Computed values

TASK predicts that an O vacancy with added NH near the interface of amorphous HfO2 on amorphous In2O3 (2.0 Å into the amorphous HfO2 from interface 1) (remark: one site in one model; a metastable level in HSE06; the passivant doesn't stay bonded at the defect; a nearby site is lower; a lower state of another sort isn't counted; includes a wider rearrangement of the stack; the same calculation in HSE06 missed its lab check) has a transition level above valence band of amorphous In2O3 (+5/+4) of 0.19 eV.